With PET-MAD-S 1.6 (machine-learned potential), we obtain for rhombohedral Ta6Ru7 [R-3m] a bulk modulus of 256 GPa.
Calculations on orthorhombic Li5Y3 [Amm2] with PET-OMat-S (machine-learned potential) yield a bulk modulus of 24 GPa.
With PET-OMAD-S (machine-learned potential), we obtain for Zr2MoGe6 [C222] a bulk modulus of 129 GPa.
Calculations on monoclinic Ca3Pd2As4 [C2/m] with MACE-MPA-0 (machine-learned potential) yield a bulk modulus of 58 GPa.
With DFT-PBEsol, we obtain for trigonal Co3PdNi2 [P3m1] a bulk modulus of 227 GPa.
With PET-OMat-S (machine-learned potential), we obtain for tetragonal BaMg2AuSi [I4mm] a bulk modulus of 46 GPa.
With PET-OMAD-S (machine-learned potential), we obtain for cubic K4ICl3 [Pm-3m] a bulk modulus of 16 GPa.
With DFT (LDA), we obtain for trigonal In3SeF7 [P3m1] a bulk modulus of 21 GPa.
Calculations on cubic CrAsSe [P213] with DFT (r2SCAN) yield a bulk modulus of 89 GPa.
With DFT (r2SCAN), we obtain for orthorhombic Hf3VN [Cmcm] a bulk modulus of 160 GPa.
Calculations on Ca5ZnO6 [C2/m] with rigid-ion Morse (force field) yield a bulk modulus of 123 GPa.
Calculations on orthorhombic Sr4Pd3Au5Sn2Ge6 [Fmm2] with PET-OMAD-S (machine-learned potential) yield a bulk modulus of 80 GPa.
Calculations on orthorhombic Ba3SrIr8Cu2Sb6 [Fmm2] with PET-OMat-S (machine-learned potential) yield a bulk modulus of 105 GPa.
Calculations on MgHgS2 [Pmn21] with PET-OMAD-S (machine-learned potential) yield a bulk modulus of 57 GPa.
Calculations on tetragonal CsSrCl3 with hybrid DFT (HSE06) yield a bulk modulus of 21 GPa.
With PET-OMAD-S (machine-learned potential), we obtain for orthorhombic Ag2GeSTe2 [Cmc21] a bulk modulus of 46 GPa.